Calculated properties

r²SCAN predicts that Sm2Pd2In (P4/mbm) has an absorption cross section per unit volume of a small sphere in water from 400 to 700 nm of 18 μm²/μm³ and an absorption cross section per unit volume of a small sphere in water from 700 to 1350 nm of 6.8 μm²/μm³.
r²SCAN gives Ta3RuRh2 (#123) an absorption cross section per unit volume of a small sphere in water from 400 to 700 nm of 9.9 μm²/μm³ and an absorption cross section per unit volume of a small sphere in water from 700 to 1350 nm of 5.9 μm²/μm³.
r²SCAN gives RhAu2Zn8 (#12) an absorption cross section per unit volume of a small sphere in water from 400 to 700 nm of 18 μm²/μm³ and an absorption cross section per unit volume of a small sphere in water from 700 to 1350 nm of 2.8 μm²/μm³.
r²SCAN predicts that La8MgAl7O24 (#221) has an absorption cross section per unit volume of a small sphere in water from 400 to 700 nm of 0.33 μm²/μm³ and an absorption cross section per unit volume of a small sphere in water from 700 to 1350 nm of 1.1 μm²/μm³.